DFT results

Q: What does r2SCAN give for Ca₂RhCu (Amm2)?
A: The free-carrier plasma frequency is 2.24 eV, the v_F,rms is 3.48 ×10⁵ m/s, the product of resistivity and mean free path is 38.3 ×10⁻¹⁶ Ω m², the minimum plasma frequency is 2.12 eV, the maximum plasma energy ħω_p is 2.38 eV and the resistivity scaling figure of merit ρλ for the best axis is 32.2 ×10⁻¹⁶ Ω m².

Task: estimate the r2SCAN result for Mg₂Pt₅Ga (Pbam).
Answer: free-carrier plasma frequency 3.64 eV, v_F,rms 4.40 ×10⁵ m/s, product of resistivity and mean free path 18.7 ×10⁻¹⁶ Ω m², minimum plasma frequency 3.48 eV, maximum plasma energy ħω_p 3.83 eV and resistivity scaling figure of merit ρλ for the best axis 18.5 ×10⁻¹⁶ Ω m²

Task: estimate the r2SCAN result for Ba₄GaGe₃ (Pmm2).
Answer: free-carrier plasma frequency 1.85 eV, v_F,rms 3.68 ×10⁵ m/s, product of resistivity and mean free path 61.1 ×10⁻¹⁶ Ω m², minimum plasma frequency 0.49 eV, maximum plasma energy ħω_p 2.54 eV and resistivity scaling figure of merit ρλ for the best axis 36.5 ×10⁻¹⁶ Ω m²

Q: What does r2SCAN give for Ag₄OF₂ (C2/m)?
A: The free-carrier plasma frequency is 0.96 eV, the v_F,rms is 3.46 ×10⁵ m/s, the product of resistivity and mean free path is 228 ×10⁻¹⁶ Ω m², the minimum plasma frequency is 0.56 eV, the maximum plasma energy ħω_p is 1.45 eV and the resistivity scaling figure of merit ρλ for the best axis is 117 ×10⁻¹⁶ Ω m².

Task: estimate the r2SCAN result for Y₅S₄ (R-3m).
Answer: free-carrier plasma frequency 3.28 eV, v_F,rms 4.23 ×10⁵ m/s, product of resistivity and mean free path 21.1 ×10⁻¹⁶ Ω m², minimum plasma frequency 2.63 eV, maximum plasma energy ħω_p 3.56 eV and resistivity scaling figure of merit ρλ for the best axis 18.7 ×10⁻¹⁶ Ω m²

Q: What does r2SCAN give for ScZr₂Ti₃N₆ (C2/m)?
A: The free-carrier plasma frequency is 5.92 eV, the v_F,rms is 6.26 ×10⁵ m/s, the product of resistivity and mean free path is 9.31 ×10⁻¹⁶ Ω m², the minimum plasma frequency is 5.65 eV, the maximum plasma energy ħω_p is 6.11 eV and the resistivity scaling figure of merit ρλ for the best axis is 8.80 ×10⁻¹⁶ Ω m².

Task: estimate the r2SCAN result for Ca₃Zn₈Al₃ (Immm).
Answer: free-carrier plasma frequency 4.35 eV, v_F,rms 5.98 ×10⁵ m/s, product of resistivity and mean free path 16.9 ×10⁻¹⁶ Ω m², minimum plasma frequency 3.56 eV, maximum plasma energy ħω_p 5.46 eV and resistivity scaling figure of merit ρλ for the best axis 11.4 ×10⁻¹⁶ Ω m²

Q: What does r2SCAN give for CoRuSe4 (P21/c)?
A: The free-carrier plasma frequency is 1.35 eV, the v_F,rms is 2.11 ×10⁵ m/s, the product of resistivity and mean free path is 62.8 ×10⁻¹⁶ Ω m², the minimum plasma frequency is 0.96 eV, the maximum plasma energy ħω_p is 1.65 eV and the resistivity scaling figure of merit ρλ for the best axis is 44.1 ×10⁻¹⁶ Ω m².

Q: What does r2SCAN give for ScMgNiZn (F-43m)?
A: The free-carrier plasma frequency is 5.54 eV, the v_F,rms is 5.71 ×10⁵ m/s and the product of resistivity and mean free path is 9.38 ×10⁻¹⁶ Ω m².

Q: What does r²SCAN+rVV10 give for Ta₂MoTe₆ (C2/m)?
A: The free-carrier plasma frequency is 1.43 eV, the v_F,rms is 2.79 ×10⁵ m/s, the product of resistivity and mean free path is 72.4 ×10⁻¹⁶ Ω m², the minimum plasma frequency is 0.86 eV, the maximum plasma energy ħω_p is 2.01 eV and the resistivity scaling figure of merit ρλ for the best axis is 39.8 ×10⁻¹⁶ Ω m².

Q: What does r2SCAN give for Ca₂Ni₃RhAs₄ (P-4m2)?
A: The free-carrier plasma frequency is 3.38 eV, the v_F,rms is 3.61 ×10⁵ m/s, the product of resistivity and mean free path is 18.6 ×10⁻¹⁶ Ω m², the minimum plasma frequency is 2.64 eV, the maximum plasma energy ħω_p is 3.69 eV and the resistivity scaling figure of merit ρλ for the best axis is 15.3 ×10⁻¹⁶ Ω m².

Task: estimate the r2SCAN result for Hf₂PdCu (P4/mmm).
Answer: free-carrier plasma frequency 4.50 eV, v_F,rms 3.77 ×10⁵ m/s, product of resistivity and mean free path 10.1 ×10⁻¹⁶ Ω m², minimum plasma frequency 4.46 eV, maximum plasma energy ħω_p 4.52 eV and resistivity scaling figure of merit ρλ for the best axis 10.0 ×10⁻¹⁶ Ω m²

Task: estimate the r2SCAN result for Cu₂TiSn (P4/mmm).
Answer: free-carrier plasma frequency 2.75 eV, v_F,rms 3.19 ×10⁵ m/s, product of resistivity and mean free path 27.2 ×10⁻¹⁶ Ω m², minimum plasma frequency 2.70 eV, maximum plasma energy ħω_p 2.84 eV and resistivity scaling figure of merit ρλ for the best axis 23.1 ×10⁻¹⁶ Ω m²

Task: estimate the r²SCAN+rVV10 result for Y5SiTe4 (I4/m).
Answer: free-carrier plasma frequency 3.80 eV, v_F,rms 5.60 ×10⁵ m/s, product of resistivity and mean free path 20.2 ×10⁻¹⁶ Ω m², minimum plasma frequency 3.47 eV, maximum plasma energy ħω_p 4.38 eV and resistivity scaling figure of merit ρλ for the best axis 17.2 ×10⁻¹⁶ Ω m²

Task: estimate the r2SCAN result for ScCu₉Sn₂ (R-3m).
Answer: free-carrier plasma frequency 4.20 eV, v_F,rms 4.34 ×10⁵ m/s, product of resistivity and mean free path 13.2 ×10⁻¹⁶ Ω m², minimum plasma frequency 4.09 eV, maximum plasma energy ħω_p 4.26 eV and resistivity scaling figure of merit ρλ for the best axis 13.1 ×10⁻¹⁶ Ω m²

Task: estimate the r2SCAN result for HfZrRh (P4/nmm).
Answer: free-carrier plasma frequency 3.94 eV, v_F,rms 4.04 ×10⁵ m/s, product of resistivity and mean free path 13.7 ×10⁻¹⁶ Ω m², minimum plasma frequency 3.23 eV, maximum plasma energy ħω_p 4.26 eV and resistivity scaling figure of merit ρλ for the best axis 12.0 ×10⁻¹⁶ Ω m²

Q: What does r2SCAN give for Pt₄B (P4/nmm)?
A: The free-carrier plasma frequency is 6.28 eV, the v_F,rms is 6.30 ×10⁵ m/s, the product of resistivity and mean free path is 8.40 ×10⁻¹⁶ Ω m², the minimum plasma frequency is 3.78 eV, the maximum plasma energy ħω_p is 7.22 eV and the resistivity scaling figure of merit ρλ for the best axis is 6.52 ×10⁻¹⁶ Ω m².

Task: estimate the r2SCAN result for Ba2AuIn7 (P-4m2).
Answer: free-carrier plasma frequency 4.19 eV, v_F,rms 7.21 ×10⁵ m/s, product of resistivity and mean free path 21.2 ×10⁻¹⁶ Ω m², minimum plasma frequency 2.91 eV, maximum plasma energy ħω_p 4.70 eV and resistivity scaling figure of merit ρλ for the best axis 16.9 ×10⁻¹⁶ Ω m²

Q: What does r2SCAN give for Mg4Al3 (P6/mmm)?
A: The free-carrier plasma frequency is 7.88 eV, the v_F,rms is 10.7 ×10⁵ m/s, the product of resistivity and mean free path is 8.78 ×10⁻¹⁶ Ω m², the minimum plasma frequency is 7.24 eV, the maximum plasma energy ħω_p is 8.19 eV and the resistivity scaling figure of merit ρλ for the best axis is 8.30 ×10⁻¹⁶ Ω m².

Task: estimate the r2SCAN result for Ba₂Mg₆Ag₃ (P-62m).
Answer: free-carrier plasma frequency 3.82 eV, v_F,rms 4.97 ×10⁵ m/s, product of resistivity and mean free path 18.7 ×10⁻¹⁶ Ω m², minimum plasma frequency 3.33 eV, maximum plasma energy ħω_p 4.65 eV and resistivity scaling figure of merit ρλ for the best axis 13.0 ×10⁻¹⁶ Ω m²

Task: estimate the r2SCAN result for Hf₃Al₇ (C2/m).
Answer: free-carrier plasma frequency 4.21 eV, v_F,rms 5.64 ×10⁵ m/s, product of resistivity and mean free path 16.7 ×10⁻¹⁶ Ω m², minimum plasma frequency 4.14 eV, maximum plasma energy ħω_p 4.32 eV and resistivity scaling figure of merit ρλ for the best axis 16.2 ×10⁻¹⁶ Ω m²

Task: estimate the r²SCAN+rVV10 result for Cu₂ZnTe₃ (Cc).
Answer: free-carrier plasma frequency 3.83 eV, v_F,rms 4.71 ×10⁵ m/s, product of resistivity and mean free path 17.4 ×10⁻¹⁶ Ω m², minimum plasma frequency 3.73 eV, maximum plasma energy ħω_p 3.91 eV and resistivity scaling figure of merit ρλ for the best axis 16.7 ×10⁻¹⁶ Ω m²

Q: What does r2SCAN give for Ni₂AgSi₄ (R-3m)?
A: The free-carrier plasma frequency is 5.56 eV, the v_F,rms is 8.76 ×10⁵ m/s, the product of resistivity and mean free path is 14.6 ×10⁻¹⁶ Ω m², the minimum plasma frequency is 3.26 eV, the maximum plasma energy ħω_p is 6.41 eV and the resistivity scaling figure of merit ρλ for the best axis is 11.2 ×10⁻¹⁶ Ω m².

Task: estimate the r2SCAN result for Ag₂NiO₂ (C2/m).
Answer: free-carrier plasma frequency 3.40 eV, v_F,rms 3.98 ×10⁵ m/s, product of resistivity and mean free path 19.8 ×10⁻¹⁶ Ω m², minimum plasma frequency 2.20 eV, maximum plasma energy ħω_p 3.86 eV and resistivity scaling figure of merit ρλ for the best axis 14.2 ×10⁻¹⁶ Ω m²